Simulation summary

tetragonal FeMn₂Ni₉ (#123)
functional: r2SCAN meta-GGA
nearest neighbours (Fe–Ni): 2.47 Å
nearest neighbours (Ni–Ni): 2.47 Å
nearest neighbours (Mn–Ni): 2.50 Å

monoclinic IrLa₂Zn₃ (#8)
functional: r2SCAN meta-GGA
states at the Fermi level per eV per atom of its element (La 5d): 0.86
states at the Fermi level per eV per atom of its element (La 4f): 0.10
states at the Fermi level per eV per atom of its element (Ir 5d): 0.36
states at the Fermi level per eV per atom of its element (Zn 3d): 0.009

Sc6Sb5As (C2/m)
functional: r2SCAN meta-GGA
field gradient Vzz (As): 0.62 ×10²¹ V/m²
field gradient's asymmetry (As): 0.23
quadrupole coupling size (As): 4.63 MHz
highest NQR line (As): 2.34 MHz

hexagonal Cu₅Zr (#191)
functional: r2SCAN meta-GGA
volume: 13.6 Å³/atom

hexagonal CHfSnZr (#186)
functional: r2SCAN meta-GGA
unscreened plasma energy of free electrons: 5.00 eV
least unscreened plasma energy over polarisations: 3.73 eV
lowest plasmon: 17.14 eV
sunlight absorbed by an opaque piece: 46 %
daylight through a 10 nm film: 27 %
width of hyperbolic range: 0.00 eV

tetragonal AuIrTa₂ (#123)
functional: r2SCAN meta-GGA
states at the Fermi level: 0.71 per eV per atom

hexagonal AgInY (#194)
functional: r2SCAN meta-GGA
nearest neighbours (Ag–In): 2.77 Å
nearest neighbours (Y–Ag): 3.29 Å

Co4RhIr (F-43m)
functional: r2SCAN meta-GGA
states at the Fermi level per eV per atom of its element (Co 3d): 0.57
states at the Fermi level per eV per atom of its element (Rh 4d): 0.55
states at the Fermi level per eV per atom of its element (Ir 5d): 0.47